{"compound": "TiAu2", "space_group": "P4/nmm", "method": "LDA (VWN)", "density of states within about 0.2 eV of the Fermi level [states/eV per atom]": 0.463}